DFT results

Crystal, Case, Functional, out-of-plane distance between the outermost atoms [Å], Mean outward relaxation of the nearest neighbours around the defect [Å], Displacement d_max of the most displaced host atom [Å]
HfS2, "neutral S vacancy in a sheet, 36-atom cell", PBE, 3.116, 0.394, 0.394